DFT results

CCSD(T)//ωB97X-D3(BJ) run on the gas-phase dissociative electron attachment e⁻ + GaMeCl2 → GaMeCl⁻ + Cl (remark: not checked against measurements) finished: thermodynamic threshold (T = 0 K) = 2.48 eV
r2SCAN-D4//ωB97X-D3(BJ) run on gas-phase dissociative electron attachment e⁻ + Nb(NtBu)(OH)3 → Nb(OH)3 + NtBu⁻ (remark: not checked against measurements; a ground state's spin is unsure) finished: thermodynamic threshold (T = 0 K) = 5.58 eV
r2SCAN-D4//ωB97X-D3(BJ) run on O-atom loss on electron ionization of gaseous CoOI2 (products: CoI2⁺ + O + 2 e⁻) (remark: not checked against measurements; a ground state's spin is unsure; an electronic state is unsure) finished: thermodynamic threshold (T = 0 K) = 11.34 eV
r2SCAN-D4//ωB97X-D3(BJ) run on gas-phase ion-pair dissociation e⁻ + SiFClI2 → SiFI2⁺ + Cl⁻ + e⁻ (remark: not checked against measurements) finished: thermodynamic threshold (T = 0 K) = 8.50 eV
r2SCAN-D4//ωB97X-D3(BJ) run on the gas-phase ion-pair formation e⁻ + ZnMe(StBu) → ZnMe⁺ + StBu⁻ + e⁻ (remark: not checked against measurements) finished: thermodynamic threshold (T = 0 K) = 8.90 eV
PBE0-D3(BJ)//ωB97X-D3(BJ) run on gas-phase dissociative ionization e⁻ + BH2(OMe) → BH2⁺ + OCH3 + 2 e⁻ (remark: not checked against measurements) finished: thermodynamic threshold (T = 0 K) = 14.22 eV
PBE0-D3(BJ)//ωB97X-D3(BJ) run on dissociative attachment of a free electron to HfOF2 (gas phase, products HfF2⁻ and O) (remark: not checked against measurements) finished: thermodynamic threshold (T = 0 K) = 5.94 eV
r2SCAN-D4//ωB97X-D3(BJ) run on gas-phase ion-pair formation e⁻ + Ru(CO)2(CNMe) → Ru(CO)2⁺ + CNMe⁻ (as loosely held pieces) + e⁻, CNMe: methyl isocyanide (remark: not checked against measurements) finished: thermodynamic threshold (T = 0 K) = 9.71 eV
B2GP-PLYP-D3(BJ)//ωB97X-D3(BJ) run on gas-phase ion-pair formation e⁻ + InCl(NEtMe) → In(NEtMe)⁺ + Cl⁻ + e⁻ (remark: not checked against measurements) finished: thermodynamic threshold (T = 0 K) = 5.67 eV
ωB97M-V//ωB97X-D3(BJ) run on gas-phase dissociative ionization e⁻ + Nb(OEt) → Nb⁺ + OEt + 2 e⁻ (remark: not checked against measurements; unsure, as CCSD(T) disagrees; an atom's spin-orbit lowering may be too small; a structure keeps a stray imaginary mode) finished: thermodynamic threshold (T = 0 K) = 10.70 eV
B2GP-PLYP-D3(BJ)//ωB97X-D3(BJ) run on gas-phase ion-pair formation e⁻ + SiMe2Ph → SiMe2⁺ + Ph⁻ + e⁻ (remark: not checked against measurements) finished: thermodynamic threshold (T = 0 K) = 9.85 eV
PBE0-D3(BJ)//ωB97X-D3(BJ) run on electron attachment to an isolated Ir(CO)(NO) molecule with dissociation into neutral Ir(CO) and the NO⁻ anion (remark: not checked against measurements) finished: thermodynamic threshold (T = 0 K) = 2.39 eV
ωB97M-V//ωB97X-D3(BJ) run on gas-phase dissociative electron attachment e⁻ + AcOMe → CH3OCO⁻ + CH3, parent molecule: methyl acetate (remark: not checked against measurements) finished: thermodynamic threshold (T = 0 K) = 2.70 eV
CCSD(T)//ωB97X-D3(BJ) run on electron-induced cleavage of a free SiH(SH) molecule into neutral SiH, the SH⁺ fragment ion and 2 outgoing electrons (remark: not checked against measurements) finished: thermodynamic threshold (T = 0 K) = 14.12 eV
B2GP-PLYP-D3(BJ)//ωB97X-D3(BJ) run on F-atom loss on electron ionization of gaseous RhF5 (products: RhF4⁺ + F + 2 e⁻) (remark: not checked against measurements; a ground state's spin is unsure) finished: thermodynamic threshold (T = 0 K) = 13.76 eV
CCSD(T)//ωB97X-D3(BJ) run on the gas-phase dissociative ionization e⁻ + SeOF4 → SeOF3⁺ + F + 2 e⁻ (remark: not checked against measurements) finished: thermodynamic threshold (T = 0 K) = 13.30 eV
CCSD(T)//ωB97X-D3(BJ) run on gas-phase dissociative ionization e⁻ + AlMe(NEtMe) → Al(NEtMe)⁺ + CH3 + 2 e⁻ (remark: not checked against measurements) finished: thermodynamic threshold (T = 0 K) = 9.46 eV
B2GP-PLYP-D3(BJ)//ωB97X-D3(BJ) run on the gas-phase dissociative ionization e⁻ + YH(OMe)2 → Y(OMe)2 + H⁺ + 2 e⁻ (remark: not checked against measurements) finished: thermodynamic threshold (T = 0 K) = 16.38 eV
PBE0-D3(BJ)//ωB97X-D3(BJ) run on gas-phase dissociative electron attachment e⁻ + Ni(NMe2)2 → Ni(NMe2)⁻ + NMe2 (remark: not checked against measurements; a ground state's spin is unsure) finished: thermodynamic threshold (T = 0 K) = 2.01 eV
CCSD(T)//ωB97X-D3(BJ) run on gas-phase dissociative ionization e⁻ + Zn(allyl)Cl → ZnCl + allyl⁺ + 2 e⁻ (remark: not checked against measurements) finished: thermodynamic threshold (T = 0 K) = 10.75 eV
ωB97M-V//ωB97X-D3(BJ) run on gas-phase dissociative ionization e⁻ + RhCp(NMe3) → RhCp⁺ + NMe3 + 2 e⁻ (remark: not checked against measurements) finished: thermodynamic threshold (T = 0 K) = 7.67 eV
r2SCAN-D4//ωB97X-D3(BJ) run on gas-phase ion-pair formation e⁻ + SnF4(PMe3) → SnF4⁻ + PMe3⁺ + e⁻ (remark: not checked against measurements) finished: thermodynamic threshold (T = 0 K) = 6.49 eV
ωB97M-V//ωB97X-D3(BJ) run on gas-phase ion-pair dissociation e⁻ + SiClBr3 → SiBr3⁺ + Cl⁻ + e⁻ (remark: not checked against measurements) finished: thermodynamic threshold (T = 0 K) = 8.51 eV
PBE0-D3(BJ)//ωB97X-D3(BJ) run on dissociative ionization of gaseous BH2(AsH3) into BH(AsH3) + H⁺ + 2 e⁻ by electron impact (remark: not checked against measurements; a ground state's spin is unsure; a species has a lower, rearranged form; the neutral has a lower form) finished: thermodynamic threshold (T = 0 K) = 17.77 eV
CCSD(T)//ωB97X-D3(BJ) run on gas-phase electron-impact dissociative ionization GeH3 + e⁻ → GeH2⁺ (weakly bound complex) + H + 2e⁻ (remark: not checked against measurements) finished: thermodynamic threshold (T = 0 K) = 11.33 eV
CCSD(T)//ωB97X-D3(BJ) run on electron-induced heterolytic cleavage MoH2F → MoH2⁺ + F⁻ with isomerization of the cation in the gas phase (remark: not checked against measurements) finished: thermodynamic threshold (T = 0 K) = 8.86 eV
ωB97M-V//ωB97X-D3(BJ) run on gas-phase dissociative ionization e⁻ + Sn(iPr)(NMe2)2 → Sn(NMe2)2⁺ + iPr + 2 e⁻ (remark: not checked against measurements) finished: thermodynamic threshold (T = 0 K) = 7.77 eV
CCSD(T)//ωB97X-D3(BJ) run on gas-phase dissociative electron attachment e⁻ + SbH2Me → SbHMe + H⁻ (remark: not checked against measurements) finished: thermodynamic threshold (T = 0 K) = 2.07 eV
B2GP-PLYP-D3(BJ)//ωB97X-D3(BJ) run on gas-phase dissociative electron attachment e⁻ + Re(O)Me → ReO + CH3⁻ (remark: not checked against measurements; a ground state's spin is unsure; lacks the spin-orbit correction) finished: thermodynamic threshold (T = 0 K) = 3.27 eV
ωB97M-V//ωB97X-D3(BJ) run on gas-phase dissociative ionization e⁻ + IrCp(thf) → IrCp⁺ + THF + 2 e⁻, thf: tetrahydrofuran (remark: not checked against measurements; a ground state's spin is unsure) finished: thermodynamic threshold (T = 0 K) = 7.61 eV
ωB97M-V//ωB97X-D3(BJ) run on dissociative electron ionisation of isolated Os(OH) (products: Os⁺, OH, 2 e⁻) (remark: not checked against measurements; includes a large, rough spin-orbit shift) finished: thermodynamic threshold (T = 0 K) = 12.10 eV
CCSD(T)//ωB97X-D3(BJ) run on the gas-phase dissociative ionization e⁻ + GeH(OH) → Ge(OH)⁺ + H + 2 e⁻ (remark: not checked against measurements) finished: thermodynamic threshold (T = 0 K) = 9.76 eV